Relaxed structures from a DFT study of O on C's site next to Sc on Si's site in SiC (P63mc)

They can include metastable forms and reference structures, such as a clean host or a free molecule. Learned potentials proposed many of the starting structures, and made any amorphous part.

A periodic cell (C199OScSi199, charge -1), relaxed in HSE06:
400
Lattice="15.3642 0 0 -7.6821 13.3058 0 0 0 20.1129" pbc="T T T"
Si 6.145 0 0.001
Si 1.535 2.661 -0.001
Si 4.609 2.662 0.001
Si -0.001 5.322 -0.001
Si 3.074 5.323 0.002
Si 6.146 5.323 0.002
Si 9.216 5.322 -0.002
Si -1.538 7.984 0
Si 1.537 7.983 0.001
Si 4.61 7.984 0.002
Si 7.681 7.983 0.001
Si 10.752 7.983 0.001
Si -3.074 10.644 0.003
Si -0.001 10.644 0.001
Si 6.144 10.643 -0.002
Si 9.217 10.643 0.001
Si -4.61 13.304 0
C 1.532 2.659 1.881
C 4.606 2.661 1.884
C 7.674 2.66 1.881
C 10.741 2.661 1.868
C 13.818 2.656 1.874
C -0.004 5.32 1.88
C 3.071 5.321 1.885
C 6.142 5.321 1.887
C 9.213 5.321 1.883
C 12.285 5.321 1.878
C -1.541 7.983 1.881
C 1.534 7.981 1.884
C 4.606 7.981 1.887
C 7.678 7.982 1.886
C 10.75 7.982 1.885
C -3.076 10.643 1.888
C -0.005 10.642 1.886
C 3.068 10.639 1.881
C 6.142 10.641 1.883
C 9.215 10.641 1.885
C -4.612 13.302 1.881
C -1.542 13.304 1.886
C 1.529 13.302 1.877
C 4.602 13.295 1.868
C 7.678 13.301 1.878
Si -0.007 1.77 2.505
Si 3.069 1.77 2.511
Si 6.139 1.772 2.514
Si 9.209 1.77 2.505
Si 12.272 1.763 2.486
Si -1.544 4.431 2.505
Si 1.532 4.433 2.511
Si 4.605 4.433 2.517
Si 7.678 4.433 2.515
Si 10.75 4.432 2.508
Si -3.077 7.095 2.511
Si -0.006 7.096 2.511
Si 3.069 7.094 2.517
Si 6.142 7.095 2.517
Si 9.215 7.094 2.515
Si -4.613 9.755 2.516
Si -1.541 9.754 2.517
Si 1.531 9.753 2.514
Si 4.605 9.755 2.515
Si 7.678 9.756 2.515
Si -6.149 12.416 2.511
Si -3.079 12.417 2.517
Si -0.006 12.415 2.514
Si 3.064 12.413 2.505
Si 6.14 12.416 2.508
C -0.013 1.768 4.388
C 3.067 1.768 4.393
C 6.134 1.771 4.405
C 9.198 1.765 4.391
C 12.252 1.752 4.352
C -1.548 4.427 4.388
C 1.533 4.434 4.396
C 4.603 4.433 4.409
C 7.676 4.432 4.406
C 10.747 4.43 4.397
C -3.079 7.096 4.398
C -0.008 7.095 4.393
C 3.067 7.093 4.409
C 6.141 7.094 4.408
C 9.214 7.093 4.406
C 1.527 9.75 4.405
C -4.615 9.755 4.406
C -1.544 9.752 4.41
C 4.603 9.754 4.406
C 7.677 9.755 4.406
C -6.149 12.414 4.398
C -3.082 12.415 4.41
C -0.012 12.412 4.404
C 3.055 12.405 4.391
C 6.137 12.415 4.397
Si 3.062 0.001 5.03
Si 10.736 2.648 5.004
Si 13.785 2.637 4.98
Si 1.524 2.66 5.017
Si 4.596 2.656 5.026
Si 7.67 2.656 5.025
Si -0.008 5.312 5.017
Si 3.063 5.317 5.031
Si 6.14 5.319 5.029
Si 9.216 5.317 5.028
Si 12.288 5.321 5.015
Si -1.541 7.974 5.03
Si 1.525 7.975 5.026
Si 4.604 7.981 5.029
Si 7.679 7.982 5.029
Si 10.752 7.981 5.027
Si -3.08 10.641 5.031
Si -0.008 10.638 5.028
Si 3.062 10.638 5.025
Si 6.14 10.645 5.028
Si 9.214 10.644 5.027
Si -1.546 13.302 5.028
Si 1.525 13.299 5.021
Si 4.588 13.297 5.004
Si 7.679 13.304 5.015
C 13.716 2.597 6.811
C 3.058 0.004 6.922
C 10.714 2.646 6.879
C 1.532 2.66 6.88
C 4.596 2.659 6.914
C 7.664 2.657 6.909
C -3.075 5.329 6.892
C -0.004 5.32 6.88
C 3.066 5.319 6.922
C 6.142 5.321 6.915
C 9.216 5.319 6.914
C -1.541 7.969 6.922
C 1.527 7.973 6.914
C 4.606 7.981 6.915
C 7.68 7.983 6.915
C 10.752 7.983 6.912
C -3.08 10.641 6.919
C -0.009 10.637 6.915
C 3.06 10.632 6.909
C 6.142 10.644 6.914
C 9.216 10.643 6.912
C -7.678 13.302 6.892
C -1.548 13.302 6.915
C 1.521 13.297 6.906
C 4.575 13.278 6.879
Si -0.105 3.488 7.423
Si 13.8 0.836 7.504
Si 1.516 0.916 7.543
Si 4.598 0.886 7.543
Si 7.673 0.883 7.54
Si 10.744 0.881 7.528
Si 3.051 3.539 7.539
Si 6.135 3.545 7.541
Si 9.203 3.54 7.54
Si 12.233 3.55 7.504
Si -1.521 6.177 7.543
Si 1.518 6.196 7.539
Si 4.606 6.208 7.544
Si 7.682 6.208 7.543
Si 10.758 6.208 7.543
Si -3.074 8.862 7.544
Si -0.006 8.861 7.543
Si 3.064 8.863 7.541
Si 6.144 8.872 7.543
Si 9.219 8.871 7.543
Si -4.617 11.535 7.544
Si -1.543 11.528 7.543
Si 1.528 11.526 7.54
Si 4.595 11.522 7.54
Si 7.682 11.536 7.543
C 13.826 0.705 9.343
C 12.132 3.638 9.343
C 4.608 0.891 9.439
C 7.677 0.885 9.433
C 10.75 0.884 9.42
C 9.189 3.544 9.431
C 3.119 3.563 9.442
C 6.15 3.552 9.435
C 1.572 6.242 9.442
C 4.626 6.22 9.437
C 7.689 6.214 9.435
C 10.752 6.24 9.436
C -3.063 8.862 9.439
C 0.002 8.868 9.439
C 3.078 8.873 9.435
C 6.152 8.874 9.435
C 9.225 8.874 9.435
C -4.612 11.545 9.439
C -1.537 11.531 9.436
C 1.532 11.528 9.433
C 4.591 11.509 9.431
C 7.707 11.515 9.436
C 1.507 0.959 9.454
C -1.489 6.148 9.454
Sc -1.348 2.77 9.75
Si 9.221 0.002 10.049
Si 10.75 2.671 10.034
O 0.444 3.805 10.045
Si 9.226 5.321 10.05
Si 6.148 10.652 10.05
Si 4.615 13.297 10.034
Si 3.066 0.019 10.067
Si 6.146 -0.001 10.057
Si 4.638 2.662 10.064
Si 7.679 2.661 10.055
Si 3.103 5.34 10.066
Si 6.158 5.326 10.057
Si 12.272 5.315 10.05
Si -4.611 7.991 10.059
Si -1.524 7.968 10.067
Si 1.552 8.008 10.064
Si 4.618 7.992 10.057
Si 7.688 7.987 10.054
Si -6.14 10.64 10.059
Si -3.07 10.646 10.058
Si -0.001 10.645 10.057
Si 3.071 10.643 10.055
Si 7.666 13.293 10.05
Si 1.683 2.691 10.189
Si 0.099 5.434 10.188
C 0.009 0.004 11.945
C 6.152 0.002 11.945
C 9.226 0.004 11.938
C 12.303 0.01 11.93
C 7.692 2.662 11.944
C 10.769 2.667 11.93
C -3.065 5.328 11.945
C 6.154 5.325 11.944
C 9.226 5.325 11.94
C -4.603 7.989 11.947
C 4.616 7.99 11.944
C 7.688 7.987 11.942
C -6.138 10.647 11.947
C -3.069 10.647 11.945
C 0.004 10.649 11.945
C 3.079 10.653 11.944
C 6.152 10.65 11.94
C 3.082 0.002 11.954
C 1.599 2.646 12.036
C -1.495 2.685 12.017
C 4.628 2.66 11.955
C 3.084 5.329 11.953
C 0.018 5.385 12.036
C -1.53 7.991 11.954
C 1.545 8 11.955
Si 12.337 1.801 12.545
Si 0.002 1.785 12.588
Si 3.111 1.761 12.624
Si 6.163 1.776 12.577
Si 9.239 1.781 12.563
Si -1.526 4.432 12.588
Si 1.554 4.446 12.616
Si 4.622 4.437 12.579
Si 7.693 4.437 12.569
Si 10.768 4.435 12.565
Si -3.068 7.096 12.575
Si 0.007 7.137 12.624
Si 3.08 7.107 12.579
Si 6.153 7.101 12.571
Si 9.225 7.098 12.569
Si -4.605 9.76 12.575
Si -1.534 9.765 12.574
Si 1.547 9.772 12.577
Si 4.616 9.767 12.569
Si 7.687 9.763 12.569
Si -6.144 12.423 12.575
Si -3.066 12.418 12.574
Si 0.01 12.425 12.57
Si 3.089 12.433 12.563
Si 6.152 12.43 12.565
C 0.022 1.771 14.487
C 3.098 1.769 14.501
C 6.157 1.776 14.469
C 9.227 1.778 14.459
C 12.295 1.776 14.46
C 1.548 4.442 14.497
C 4.617 4.437 14.472
C 7.689 4.438 14.463
C 10.763 4.439 14.462
C -1.529 4.456 14.487
C -3.067 7.103 14.469
C 0.008 7.121 14.501
C 3.078 7.102 14.472
C 6.151 7.1 14.464
C 9.224 7.099 14.463
C -4.604 9.761 14.467
C -1.532 9.764 14.467
C 1.543 9.767 14.469
C 4.615 9.762 14.463
C 7.687 9.761 14.463
C -6.137 12.421 14.469
C -3.066 12.419 14.467
C 0.007 12.423 14.463
C 3.08 12.424 14.459
C 6.153 12.424 14.462
Si 0.008 0.003 15.09
Si 6.153 0.002 15.086
Si 9.227 0.005 15.079
Si 12.298 0.01 15.078
Si -1.528 2.666 15.073
Si 1.549 2.659 15.101
Si 4.625 2.663 15.1
Si 7.693 2.663 15.082
Si 10.767 2.662 15.078
Si -3.066 5.328 15.09
Si 0.004 5.334 15.101
Si 3.083 5.328 15.099
Si 6.154 5.325 15.086
Si 9.227 5.324 15.081
Si -4.605 7.986 15.085
Si -1.536 7.994 15.098
Si 1.546 7.997 15.1
Si 4.616 7.989 15.086
Si 7.688 7.987 15.083
Si -6.141 10.647 15.085
Si -3.069 10.647 15.088
Si 0.005 10.65 15.086
Si 3.08 10.654 15.082
Si 6.151 10.652 15.081
Si -4.6 13.301 15.098
C 6.149 0.001 16.972
C 9.221 0.002 16.967
C 12.295 0.001 16.968
C -1.532 2.664 16.969
C 1.544 2.663 16.984
C 4.617 2.665 16.982
C 7.686 2.663 16.969
C 10.758 2.664 16.968
C -3.073 5.327 16.976
C 0.005 5.328 16.984
C 3.08 5.327 16.981
C 6.15 5.325 16.972
C 9.221 5.325 16.969
C -4.608 7.986 16.972
C -1.537 7.989 16.981
C 1.543 7.989 16.982
C 4.614 7.986 16.972
C 7.685 7.985 16.97
C -6.143 10.645 16.972
C -3.071 10.646 16.974
C 0.002 10.647 16.972
C 3.077 10.648 16.969
C 6.149 10.646 16.969
C -7.678 13.304 16.976
C -4.605 13.303 16.981
Si 1.538 0.887 17.604
Si 4.613 0.888 17.604
Si 7.686 0.889 17.597
Si 10.759 0.889 17.593
Si 13.83 0.89 17.595
Si 0.002 3.549 17.601
Si 12.295 3.549 17.595
Si 3.078 3.551 17.607
Si 6.152 3.551 17.603
Si 9.222 3.55 17.595
Si -1.536 6.212 17.604
Si 1.541 6.213 17.607
Si 4.615 6.213 17.604
Si 7.686 6.212 17.599
Si 10.756 6.211 17.6
Si -3.073 8.873 17.604
Si 0.002 8.874 17.604
Si 3.079 8.875 17.603
Si 6.149 8.873 17.599
Si 9.22 8.872 17.6
Si -4.608 11.53 17.604
Si -1.535 11.533 17.601
Si 1.54 11.534 17.597
Si 4.613 11.534 17.595
Si 7.684 11.532 17.6
C 1.536 0.886 19.493
C 4.609 0.887 19.494
C 7.68 0.887 19.489
C 10.753 0.886 19.484
C 13.827 0.885 19.486
C -0.001 3.548 19.491
C 3.074 3.549 19.495
C 12.289 3.548 19.486
C 6.146 3.55 19.492
C 9.215 3.55 19.485
C -1.538 6.21 19.493
C 1.538 6.21 19.495
C 4.611 6.211 19.494
C 7.681 6.21 19.491
C 10.752 6.211 19.491
C -3.076 8.871 19.494
C 0 8.871 19.494
C 3.075 8.87 19.492
C 6.146 8.87 19.491
C 9.217 8.87 19.491
C -4.61 11.529 19.494
C -1.537 11.531 19.493
C 1.536 11.53 19.489
C 4.609 11.528 19.485
C 7.681 11.529 19.491
Si 9.217 -0.001 20.107
Si 7.68 2.662 20.11
Si 10.75 2.662 20.102
Si 13.825 2.66 20.106
Si 12.288 5.322 20.109
Si 3.073 10.643 20.11
Si 4.608 13.302 20.102
Si 7.68 13.304 20.109

A periodic cell (C199OScSi199, charge +1), relaxed in DD-r2SCAN (15.1% exact exchange):
400
Lattice="15.3472 0 0 -7.6736 13.2911 0 0 0 20.0951" pbc="T T T"
Si 3.069 0 -0.002
Si 6.138 0 0
Si 9.208 0 0
Si 10.743 2.659 -0.002
Si -3.07 5.316 0
Si 0 5.317 -0.002
Si -4.604 7.976 0
Si -1.535 7.976 0.001
Si 1.535 7.974 -0.002
Si -6.139 10.633 -0.002
Si -3.069 10.633 0
Si -0.001 10.632 0.001
Si 3.069 10.633 -0.002
C 3.069 0.001 1.887
C 6.136 0 1.887
C 9.207 0.001 1.884
C 12.276 0.001 1.883
C 15.344 0.002 1.883
C -1.537 2.66 1.883
C 1.533 2.66 1.883
C 4.603 2.66 1.882
C 7.673 2.659 1.882
C 10.742 2.659 1.883
C -3.071 5.317 1.884
C -0.001 5.317 1.883
C 3.069 5.317 1.882
C 6.138 5.317 1.882
C 9.207 5.317 1.882
C -4.606 7.977 1.887
C -1.536 7.978 1.889
C 1.535 7.975 1.882
C 4.603 7.975 1.882
C 7.672 7.975 1.882
C -6.14 10.633 1.887
C -3.072 10.634 1.888
C -0.004 10.632 1.889
C 3.068 10.633 1.883
C 6.137 10.633 1.883
Si -0.003 1.775 2.507
Si 3.068 1.776 2.505
Si 6.138 1.775 2.507
Si 9.207 1.773 2.51
Si 12.276 1.773 2.51
Si -1.536 4.432 2.51
Si 1.534 4.433 2.508
Si 4.603 4.432 2.508
Si 7.672 4.431 2.508
Si 10.742 4.431 2.51
Si -3.07 7.088 2.511
Si 0.001 7.089 2.509
Si 3.069 7.089 2.509
Si 6.137 7.089 2.508
Si 9.206 7.088 2.507
Si -4.604 9.748 2.512
Si -1.54 9.75 2.518
Si 1.534 9.746 2.509
Si 4.601 9.746 2.508
Si 7.67 9.746 2.505
Si -6.143 12.408 2.504
Si -3.07 12.404 2.512
Si 0 12.406 2.511
Si 3.067 12.405 2.51
Si 6.135 12.406 2.507
C -0.003 1.775 4.4
C 3.067 1.778 4.401
C 6.137 1.776 4.397
C 9.207 1.773 4.402
C 12.275 1.774 4.401
C -1.536 4.433 4.402
C 1.534 4.433 4.399
C 4.603 4.432 4.401
C 7.672 4.431 4.399
C 10.742 4.432 4.402
C -3.071 7.09 4.401
C 0.001 7.09 4.398
C 3.069 7.089 4.401
C 6.137 7.089 4.401
C 9.204 7.088 4.397
C 1.534 9.745 4.398
C 4.601 9.746 4.399
C 7.667 9.746 4.401
C -4.607 9.751 4.415
C -1.545 9.753 4.423
C -6.145 12.409 4.4
C -3.074 12.405 4.415
C -0.002 12.406 4.401
C 3.067 12.405 4.402
C 6.135 12.406 4.4
Si 3.062 0.011 4.998
Si 6.143 0.008 5.014
Si 9.207 0.001 5.023
Si 12.272 0.002 5.02
Si 15.337 0.006 5.013
Si 1.53 2.666 5.015
Si 4.606 2.662 5.017
Si 7.674 2.661 5.018
Si 10.74 2.66 5.021
Si 13.808 2.662 5.02
Si -0.001 5.319 5.019
Si 3.069 5.318 5.02
Si 6.139 5.317 5.019
Si 9.206 5.315 5.018
Si 12.276 5.317 5.023
Si -1.533 7.97 5.02
Si 1.535 7.975 5.021
Si 4.602 7.974 5.02
Si 7.671 7.971 5.017
Si 10.738 7.967 5.014
Si -3.077 10.638 5.042
Si 0.005 10.634 5.02
Si 3.067 10.633 5.019
Si 6.13 10.634 5.015
Si 9.196 10.634 4.998
C 3.054 0.017 6.908
C 6.14 0.014 6.893
C 9.205 0 6.909
C 12.273 0.001 6.906
C 15.337 0.006 6.904
C -1.538 2.662 6.906
C 1.531 2.666 6.902
C 4.601 2.658 6.906
C 7.673 2.662 6.903
C 10.74 2.66 6.907
C -3.071 5.319 6.909
C 0.002 5.317 6.903
C 3.07 5.316 6.906
C 6.138 5.317 6.906
C 9.205 5.315 6.903
C -1.526 7.97 6.894
C 1.537 7.974 6.906
C 4.605 7.974 6.906
C 7.673 7.977 6.906
C 10.732 7.967 6.893
C 0.008 10.628 6.894
C 3.069 10.631 6.903
C 6.13 10.632 6.902
C 9.186 10.638 6.908
C -3.094 10.647 7.012
Si -4.663 11.553 7.406
Si 1.509 0.908 7.521
Si 4.613 0.89 7.519
Si 7.678 0.896 7.537
Si 10.739 0.889 7.536
Si 13.798 0.894 7.533
Si 3.068 3.549 7.532
Si 6.141 3.545 7.532
Si 9.206 3.545 7.535
Si 12.273 3.547 7.536
Si -0.006 3.551 7.532
Si -1.531 6.198 7.54
Si 1.535 6.203 7.535
Si 4.604 6.203 7.534
Si 7.674 6.2 7.532
Si 10.737 6.194 7.537
Si -3.069 8.797 7.545
Si 0.003 8.859 7.536
Si 3.07 8.86 7.535
Si 6.135 8.86 7.532
Si 9.209 8.851 7.519
Si 1.541 11.518 7.54
Si 4.595 11.521 7.532
Si 7.642 11.53 7.521
Si -1.48 11.551 7.545
O -4.885 11.681 9.314
C 4.592 0.843 9.414
C 1.506 0.904 9.416
C 7.688 0.917 9.427
C 10.743 0.889 9.425
C 13.803 0.892 9.423
C -0.001 3.539 9.423
C 3.07 3.539 9.424
C 6.137 3.538 9.424
C 9.207 3.545 9.425
C 12.275 3.542 9.425
C -1.513 6.17 9.428
C 1.541 6.197 9.426
C 4.607 6.201 9.425
C 7.678 6.207 9.424
C 10.723 6.174 9.427
C -3.058 8.662 9.371
C 0.008 8.856 9.425
C 3.077 8.858 9.426
C 6.144 8.863 9.424
C 9.239 8.893 9.414
C 1.574 11.516 9.428
C 4.608 11.523 9.423
C 7.643 11.535 9.416
C -1.357 11.608 9.371
Sc -3.132 10.669 9.921
Si 9.214 0 10.047
Si 12.27 0.003 10.049
Si 4.604 2.661 10.05
Si 10.741 2.659 10.048
Si 13.806 2.664 10.049
Si -3.066 5.312 10.047
Si 3.073 5.318 10.048
Si 6.138 5.317 10.048
Si -1.518 7.94 10.048
Si 1.541 7.971 10.048
Si 4.605 7.971 10.048
Si 7.671 7.973 10.05
Si 0.038 10.636 10.048
Si 6.184 0.005 10.053
Si 15.318 0.017 10.055
Si 3.02 0.13 10.064
Si 1.524 2.683 10.051
Si 7.682 2.668 10.052
Si 0.01 5.306 10.051
Si 9.204 5.304 10.052
Si 10.762 7.933 10.053
Si 3.083 10.63 10.051
Si 6.112 10.63 10.051
Si 9.071 10.61 10.064
C 6.144 0.001 11.934
C 9.21 -0.001 11.931
C 12.277 0 11.931
C 15.343 0.002 11.93
C -1.535 2.659 11.931
C 1.536 2.656 11.93
C 4.607 2.651 11.928
C 7.675 2.66 11.934
C 10.743 2.658 11.931
C -3.068 5.315 11.931
C 0.006 5.311 11.934
C 3.073 5.313 11.931
C 6.142 5.315 11.93
C 9.207 5.314 11.934
C -4.602 7.97 11.934
C -1.527 7.968 11.934
C 1.54 7.971 11.932
C 4.609 7.973 11.931
C 7.681 7.976 11.928
C -6.119 10.647 11.903
C 0.009 10.63 11.934
C 3.077 10.63 11.934
C 6.142 10.633 11.93
C -4.606 13.267 11.903
C -3.064 10.63 12.051
Si -0.004 1.778 12.564
Si 3.072 1.778 12.559
Si 6.147 1.769 12.565
Si 9.21 1.771 12.562
Si 12.276 1.773 12.562
Si -1.533 4.432 12.562
Si 1.538 4.432 12.565
Si 4.607 4.43 12.561
Si 7.676 4.429 12.566
Si 10.745 4.43 12.562
Si -3.061 7.087 12.564
Si 0.004 7.086 12.564
Si 3.072 7.087 12.562
Si 6.14 7.086 12.561
Si 9.215 7.083 12.565
Si -4.58 9.739 12.577
Si -1.531 9.744 12.571
Si 1.539 9.744 12.564
Si 4.604 9.743 12.565
Si 7.67 9.742 12.559
Si -6.149 12.411 12.564
Si -3.051 12.388 12.577
Si 0.006 12.399 12.564
Si 3.069 12.403 12.562
Si 6.132 12.406 12.564
C 0 1.771 14.449
C 3.07 1.766 14.443
C 12.279 1.772 14.45
C 4.606 4.428 14.448
C 6.142 7.088 14.448
C 7.679 9.749 14.443
C -6.136 12.403 14.445
C 6.14 12.405 14.449
C 6.142 1.773 14.451
C 9.21 1.771 14.451
C -1.533 4.43 14.451
C 1.538 4.428 14.452
C 7.675 4.43 14.453
C 10.745 4.43 14.451
C -3.067 7.089 14.454
C 0.005 7.085 14.453
C 3.073 7.086 14.45
C 9.209 7.086 14.451
C -4.616 9.74 14.464
C -1.521 9.739 14.465
C 1.54 9.745 14.453
C 4.608 9.746 14.452
C -3.069 12.419 14.464
C 0.001 12.403 14.454
C 3.071 12.404 14.451
Si 0 0 15.073
Si 3.073 0 15.079
Si 6.142 0.002 15.079
Si 12.276 0.001 15.073
Si -1.536 2.659 15.073
Si 1.535 2.657 15.071
Si 4.608 2.656 15.071
Si 7.676 2.658 15.074
Si 10.744 2.658 15.073
Si -3.068 5.317 15.074
Si 0.002 5.315 15.074
Si 3.072 5.315 15.073
Si 6.141 5.315 15.072
Si 9.21 5.314 15.074
Si -1.529 7.972 15.078
Si 1.538 7.973 15.074
Si 4.606 7.973 15.073
Si 7.677 7.972 15.071
Si 10.743 7.971 15.079
Si -6.137 10.63 15.079
Si -3.065 10.63 15.065
Si 0.005 10.629 15.078
Si 3.071 10.632 15.074
Si 6.14 10.633 15.071
Si 1.535 13.29 15.074
C 0.001 0 16.955
C 3.067 0 16.958
C 6.141 0 16.96
C 9.209 -0.001 16.957
C 12.278 0 16.955
C -1.534 2.658 16.955
C 1.536 2.656 16.954
C 4.604 2.657 16.953
C 7.674 2.657 16.956
C 10.744 2.658 16.956
C -3.068 5.316 16.957
C 0.001 5.315 16.957
C 3.071 5.316 16.955
C 6.139 5.316 16.954
C 9.209 5.316 16.956
C -4.603 7.973 16.96
C -1.533 7.972 16.961
C 1.536 7.974 16.957
C 4.606 7.974 16.955
C 7.675 7.976 16.953
C -6.14 10.635 16.958
C -3.069 10.632 16.954
C 0.003 10.633 16.961
C 3.071 10.633 16.957
C 6.141 10.633 16.954
Si 1.534 0.886 17.585
Si 4.605 0.885 17.585
Si 7.675 0.886 17.587
Si 10.743 0.886 17.584
Si 13.812 0.886 17.583
Si 0 3.544 17.583
Si 3.07 3.544 17.583
Si 6.14 3.544 17.582
Si 9.209 3.544 17.584
Si 12.278 3.544 17.584
Si -1.534 6.202 17.587
Si 1.535 6.202 17.584
Si 4.605 6.202 17.583
Si 7.674 6.202 17.582
Si 10.744 6.202 17.587
Si -3.068 8.861 17.585
Si 0.001 8.86 17.586
Si 3.07 8.86 17.584
Si 6.139 8.861 17.583
Si 9.21 8.86 17.585
Si -4.602 11.518 17.584
Si -1.534 11.517 17.585
Si 1.536 11.519 17.587
Si 4.605 11.519 17.583
Si 7.674 11.519 17.585
C 1.534 0.886 19.475
C 4.603 0.886 19.475
C 7.673 0.886 19.476
C 10.743 0.886 19.474
C 13.812 0.886 19.473
C 0 3.544 19.473
C 3.069 3.544 19.472
C 6.138 3.544 19.473
C 9.208 3.544 19.474
C 12.277 3.545 19.474
C -1.535 6.203 19.477
C 1.535 6.202 19.473
C 4.604 6.203 19.473
C 7.673 6.203 19.473
C 10.743 6.203 19.476
C -3.07 8.862 19.477
C 0 8.861 19.477
C 3.07 8.861 19.473
C 6.139 8.861 19.472
C 9.208 8.861 19.475
C -4.604 11.519 19.476
C -1.536 11.519 19.477
C 1.534 11.519 19.477
C 4.604 11.519 19.473
C 7.673 11.52 19.475
Si -0.002 0.001 20.093
Si 12.277 0 20.093
Si -1.536 2.659 20.093
Si 1.534 2.659 20.092
Si 4.604 2.659 20.092
Si 7.674 2.659 20.093
Si 3.069 5.317 20.092
Si 6.138 5.317 20.092
Si 9.208 5.316 20.093
Si 4.604 7.975 20.092
Si 7.672 7.975 20.092
Si 6.138 10.633 20.092
